Computed values

Within rev-vdW-DF2 on r2SCAN+rVV10 geometries, one H2 molecule in WO₃ (amorphous) (remark: not checked against measurements; a learned potential made the glass; its cells are open ones, with large voids; in some cells a lower path may be missing, or the top is approximate, as no saddle converged) is found to have a barrier to permeation (highest point of the easiest path through the glass, relative to the free gas, median over 3 cells) of -0.06 eV.

Within r2SCAN+rVV10//rev-vdW-DF2, CH3OH adsorbed on Rh(111) precovered with 1.9 (Cp) per nm² (1.57 nm² cell) (remark: the same calculation in rev-vdW-DF2 missed its lab check on clean surfaces; the slab's lower magnetic state isn't used; the clean surface's cell may differ in width; it binds differently on the clean surface) is found to have a change in adsorption energy from the clean surface (positive if weaker) of 0.20 eV.

Within rev-vdW-DF2, SiH₃Cl* on Si-terminated C54-TiSi₂(111) with 1.7 preadsorbed C₆H₆* per nm² (1.82 nm² cell) (remark: this method missed its lab check on clean surfaces; a pose with a barely broken bond is lower; an adsorbed state may be short-lived) is found to have an adsorption energy (negative if bound) of -0.54 eV.

Chromium substituting for niobium (CrNb) in CNb (Fm3̄m, #225) was studied in PBEsol on r2SCAN geometries (remark: not checked against measurements; the ideal crystal is unstable in this method), where its solution energy (against bulk Cr and bulk Nb) equals 2.02 eV.

Within GGA-PBEsol, wurtzite ZnS doped with 16.7% Cd on the cation sites (stress-free, one quasi-random Zn40Cd8S48 cell, uniform polarization reversal through the layered hexagonal structure) (remark: not checked against measurements) is found to have a switching barrier of 314.0 meV per formula unit, an energy of the reversed state relative to the start, with the dopants left in place of 0.1 meV per formula unit and a spontaneous polarization (half the charge switched along c) of 62.4 μC/cm².

Within RPBE, Ru impurity diffusion in bulk bcc-Mo (remark: the same calculation in r2SCAN missed its lab check) is found to have an activation energy including any defect formation of 3.50 eV.

The reaction MoCl5 → MoCl4* + Cl* (dissociative adsorption) on bare Co(0001) (0.84 nm² cell) was studied in rev-vdW-DF2//r2SCAN+rVV10 (remark: r2SCAN+rVV10 missed its lab check on barriers; a higher saddle may lie on the way; a lower path may exist; its electronic state is in doubt; the saddle covers only a later part of the step; the saddle covers only part of the step; the saddle may be that of another motion), where its reverse barrier equals 0.28 eV.

A C atom (in C2H6Ga; bonded to 3 H and Ga; one of 2 alike) of reacted GaMe3 (split into C2H6Ga (on C) and CH3 (on Si)) on clean 4H-SiC(112̄0) surface (coverage 0.93 per nm²) was studied in r2SCAN ΔSCF on r2SCAN+rVV10 geometries (remark: its lab check passed, but had no case like this; other products may be lower), where its core-level C 1s binding energy (from the vacuum level of the adsorbate-free surface, calibrated to one measured line) equals 289.00 eV, its core-level C 1s binding-energy shift (relative to the substrate's own line) equals 1.19 eV, its initial-state part of the C 1s shift (relative to the substrate's own line) equals 0.20 eV and its final-state (screening) part of the C 1s shift (relative to the substrate's own line) equals 0.99 eV.